Simulation summary

Crystal	Space group	Case	Method	Remark	Workfunction [eV]	lab value
Mg3TiRh4	R-3m	(11-20) surface, film thickness 10.9 Å	r²SCAN+D3(BJ)	-	4.2	-
TiCo2Al3	P4/mmm	(110) surface, film thickness 4.0 Å	DFT (PBEsol)	doubtful	4.5	-
PtAu5	Cmmm	(010) surface, film thickness 17.9 Å	r²SCAN+SOC	doubtful: the k-mesh, or the interpolation on it, may be too coarse	5.2	-
Ta2NbP3	R32	(10-10) surface, film thickness 8.2 Å	hybrid DFT (HSE06)	-	4.1	-
Ti3GaAl2	-	(100)-cut slab, thickness ≈ 8 Å, indexed as {112} in the underlying tetragonal cell	WC+SOC	-	4.0	-
Ni2Sn	P63/mmc	(11-20) surface, film thickness 8.5 Å	hybrid DFT (HSE06)	-	4.7	-
NaCl-type RuH	-	(110) surface, film thickness 11.2 Å	DFT (r2SCAN)	-	4.3	-
La3Pt2Si4	C2/m	(110) surface, film thickness 7.8 Å	DFT (LDA)	-	3.7	-
YbB12	Fm-3m	(001) surface, film thickness 3.7 Å	hybrid DFT (HSE06)	doubtful	6.1	YbB12 (phase not stated): work function 4.2 eV (compact sample, effective value at 1900 K, thermionic emission)
BaCd	-	(110)-cut slab, thickness t ≈ 9 Å	optPBE-vdW	-	2.8	-
La5Au	P4/mmm	(110) surface, film thickness 7.9 Å	DFT (r2SCAN)	-	2.9	-
Mg2GaAl2	P2/m	(100) surface, film thickness 13.0 Å	DFT (r2SCAN)	-	3.7	-
hexagonal close-packed Ba	-	(10-10) surface, film thickness 15.0 Å	HSE03	-	2.4	Ba (Im-3m): work function 2.52 eV (approximate, photoelectric threshold)
SiBiTe3	-	Sn substituting for Bi in a sheet, 16.7% Sn	DFT (r2SCAN)	-	5.0	-
Pd4Ni	-	(001) film, about 9 Å thick ({100} on the underlying cubic axes), with Li for the outermost Pd	DFT (r2SCAN)	-	3.0	-
SrPt2Si	P6222	(11-20) surface, film thickness 4.1 Å	DFT (r2SCAN)	-	3.1	-
Nb4CrN5	I4/m	(001) surface, film thickness 4.3 Å	r²SCAN+rVV10	-	3.0	-
Ti2NbCN2	I4/mmm	(110) surface, film thickness 8.6 Å	r²SCAN+D3(BJ)-ATM	-	3.1	-
Hf2ZrCN2	Immm	(001) surface, film thickness 9.7 Å	optPBE-vdW	-	3.3	-
V3C2	Cmcm	(010) surface, 13.9 Å film	DFT (PBEsol)	-	4.7	-
Zr3NiCu2Al3	P-62m	(10-10) surface, film thickness 5.6 Å	BEEF-vdW	-	3.5	-
IrRh8	I4/mmm	(001) surface, 7.6 Å film	DFT (r2SCAN)	-	5.2	-
Ag2Cu7Al3	Imm2	(010) surface, film thickness 16.6 Å	DFT (r2SCAN)	-	4.5	-
In3B2PAs4	Imm2	(010) surface, 7.6 Å film	DFT (PBEsol)	doubtful	4.5	-